Within SCAN+rVV10, Fr2KLaI6 (Fm-3m) is found to have a volume per atom of 52.5 Å3/atom.

Within r²SCAN+D3(BJ), trigonal In6P2AsSb3 (#156) (remark: doubtful: it includes the strain energy of another functional's geometry) is found to have an E_f of -0.23 eV atom⁻¹.

Within PET-OMat-S (machine-learned potential), tetragonal TiCuAl2 (#123) is found to have a bulk modulus B_0 of 114 GPa.

Within PBEsol+DMFT, cubic MnCoNiMg (#216) is found to have a calculated bandgap of 0.00 eV.

orthorhombic TaNbSb2O10 (#38) was studied in HSE06, where its lowest optical phonon frequency at Γ (imaginary shown as negative) equals 71.46 cm^-1.

Within SevenNet-l3i5 (machine-learned potential), monoclinic Mg4CdZnO6 (#6) is found to have a polycrystalline transverse sound velocity of 2.948 km s⁻¹ and a Debye temperature from elastic constants of 392.9 K.

Al2In2P2AsSb (P1) was studied in GGA-PBEsol, where its empirically estimated Vickers hardness equals 4.976 GPa, its polycrystalline longitudinal elastic wave velocity v_l equals 4.951 km s⁻¹, its polycrystalline transverse sound velocity equals 2.724 km s⁻¹ and its Debye temperature from elastic constants equals 307.7 K.

rhombohedral NaRhBr6 (#148) was studied in WC (remark: without LO-TO splitting), where its highest Γ-point phonon frequency equals 239 cm^-1.

Within r²SCAN+SOC, hexagonal Ti3Co2Ir3 (#189) (uniaxially strained by -2.4% along [0001]) is found to have a calculated bandgap of 0.00 eV.

tetragonal PbMg2H6 (#123) was studied in EV93, where its average high-frequency dielectric constant equals 4.813, its long-wavelength refractive index n_∞ averaged over polarisation directions equals 2.194 and its birefringence (n_e − n_o) equals -0.377.

Within MACE-MPA-0 (machine-learned potential), CdZnOS (P4/nmm) is found to have a volume per atom of 17.2 Å3/atom.

rhombohedral CdPb2Zn2Se5 (#160) was studied in HSE06, where its volume per atom equals 30.1 Å3/atom.

Within HSE12s, TiNbN2 (Pmm2) is found to have a calculated bandgap of 0.00 eV.

tetragonal CuCd2GaTe4 (#82) was studied in PET-MAD-S 1.6 (machine-learned potential), where its volume per atom equals 31.0 Å3/atom.

Within MACE-MPA-0 (machine-learned potential), MoSi2-type Au2Al (I4/mmm) (+1% biaxial strain in the (001) plane) is found to have a volume per atom of 17.0 Å3/atom.

hexagonal Zn3STe2 (#186) was studied in GGA-PBEsol, where its m_h* (harmonic average over directions) equals 0.218 m0, its Hill-averaged shear modulus G_H equals 25.12 GPa, its VRH Young's modulus equals 65.54 GPa, its C11 equals 89.82 GPa and its C12 equals 40.56 GPa.